We ran mBEEF on TaTi₄CN₄ (No. 156) (remark: doubtful: it includes the strain energy of another functional's geometry) and found that its formation energy is -1.2 eV per atom.

We ran PET-MAD-S 1.6 (machine-learned potential) on Y5LuN6 (C2/m) and found that its formation energy is -2.0 eV per atom.

When ordered In₀.₇₅Ga₀.₂₅Te₀.₂₅Se₀.₂₅S₀.₅ (No. 6) is calculated with r2SCAN+D3(BJ) (remark: doubtful: it includes the strain energy of another functional's geometry), the formation energy is -0.6 eV per atom.

We ran AM05 on LaAuZnSb₂ (No. 156) and found that its formation energy is -0.5 eV per atom.